Within LAK on r2SCAN geometries, an O atom (bonded to 2 In and 1 Ga; to 3 In and 1 Ga without the defect; 2.30 Å from the defect) at an O vacancy (charge 0; the missing O was bonded to 4 In; nearest metals In at 1.8 Å, In at 2.1 Å, In at 2.3 Å, In at 2.7 Å and Ga at 3.7 Å) in amorphous In-Ga-O with In:Ga = 2:1 (remark: such values missed their lab check; a learned potential made the glass) is found to have a quadrupole coupling C_Q of ¹⁷O of 4.66 MHz.